When Nb2CN (space group Fd-3m) is calculated with PBE, the electronic DOS in a window of about ±0.4 eV centered on the Fermi energy is 0.367 states/eV per atom and the energy relative to the P4/mmm ordering is -29.89 meV/atom. When Chevrel-phase LiMo₆Se₈ (-1.5% equibiaxial strain in (0001)) is calculated with PBE, the electronic DOS in a window of about ±0.4 eV centered on the Fermi energy is 0.526 states/eV per atom.